DFT results

Compound & Case & Method & Remark & Nuclear quadrupole coupling constant C_Q of ²H [MHz] & Quadrupole asymmetry parameter η \\
\hline
low-density amorphous InGaZnO$_4$ (5.24 g/cm³) & H atom (neighbours Ga at 1.53 Å (which has 3 O); nearest O at 2.56 and 2.62 Å) at interstitial H (charge -1; as H on metal; nearest metals Ga at 1.5 Å, Ga at 2.8 Å, Zn at 3.0 Å, Ga at 3.1 Å and Zn at 3.7 Å) & r²SCAN & such values missed their lab check, which had only other elements; a learned potential made the glass; usually not the lowest form at this charge & 0.078 & 0.02 \\